DFT results

H2* + O* → OH* + H* on Mo(110) (10.7 O/nm² precoverage), slab cell with a surface area of 1.12 nm²; r2SCAN+rVV10//rev-vdW-DF2 (remark: not checked against measurements; the layer rearranges into a lower form than its reference; the layer has a lower arrangement that the search missed); reaction energy with each species adsorbed separately -0.23 eV
decomposition of adsorbed BOC(CH3)(CHC(CH3)(O)) to adsorbed acetylacetonate and adsorbed atomic boron on the (10-15) surface of ruthenium, acac: acetylacetonate; rev-vdW-DF2 (remark: not checked against measurements); reaction energy with each species adsorbed separately 0.06 eV
reaction CCHCHCCHCHC* + O* → CCHCHCCHCC* + OH* on the Rh(211) surface; r2SCAN+rVV10//rev-vdW-DF2 (remark: not checked against measurements; the slab's lower magnetic state isn't used); reaction energy with each species adsorbed separately 0.39 eV
fluorine-functionalized amorphous SiO2 at a coverage of 4.1 F/nm², reaction F* + HfCl4 → Cl* + HfFCl3, in-plane cell area 1.45 nm²; ωB97M-V//r2SCAN+rVV10 (remark: not checked against measurements; one patch of a glass that a learned potential made; the slab has a lower form); reaction energy from the separated reactants to the adsorbed products -0.09 eV; energy of the separated products relative to the separated reactants 0.32 eV; byproduct desorption energy, E_des 0.41 eV